Computed values

| compound | case | method | remark | P_ind normal to the film (E = 1 MV/cm, softer sense) [μC/cm²] | ESD (1 MV/cm, field normal to film, softer sense) [J/cm³] |
|---|---|---|---|---|---|
| perovskite SrTiO3 with 4 Ba for Sr in 8 formula units | one quasi-random cell, (111) film clamped to the lattice of SrRuO3, space group Cc, pseudocubic axes a ≤ b ≤ c, single domain at 0 K and fixed strain | PBEsol | the same calculation in r2SCAN+rVV10 missed its lab check; for one orientation of the dopants; seems to include a switch that may be irreversible; the cell is polar, so this may be a frozen ferroelectric's response; r2SCAN+rVV10 missed a lab check of how strain shifts anatase's soft mode; omits the quantum motion that keeps real SrTiO3 non-polar | 58.68 | 2.58 |